Simulation summary

monoclinic YScTl2Se4 (P2/m); r²SCAN; lattice constant a 7.046 Å; cell parameter along the b axis 4.069 Å; unit cell dimension c 8.074 Å; crystal density 6.435 g/cm³; average distance from each atom to its closest neighbor 2.907 Å; interaxial angle β in the conventional cell 106.9 °